First-principles data

[LDA] RbGeO6I (P312, #149), neutral vacancy on the oxygen sublattice (V_O), 27-atom supercell, elemental reference states (remark: doubtful: it includes the strain energy of another functional's geometry): E_f = 0.8 eV
[PBEsol] Zr2Si (I4/mcm): density of electronic states g(E) within roughly 0.4 eV on either side of the Fermi level = 0.606 states/eV per atom
[r2SCAN] Zn4Sn4AsP5Sb2 (P1): volume per atom = 25 Å³ per atom
[optB88-vdW] ZnCuY2As2O2 (P-4m2, #115): density of electronic states g(E) within roughly 0.4 eV on either side of the Fermi level = 0.213 states/eV per atom
[PBEsol] CaLaGaSi (Amm2), Sn substituting for Si, 1 in 7: substitution energy = 0.0 eV
[r2SCAN] CaNbBi2O8 (Cmmm), (100) surface, 10.4 Å film: mean NN distance = 2.038 angstrom, slab thickness d between the centres of the outermost atoms = 9.355 angstrom, closest atom–atom distance = 1.788 angstrom
[HSEsol] CrLaAs2, (11-20) film, approximately 8 Å thick, indexed in the unit cell of the ordered structure: calculated E_gap = 0.0 eV
[LDA] PtPd2Al (Fmmm): density of electronic states g(E) within roughly 0.4 eV on either side of the Fermi level = 0.591 states/eV per atom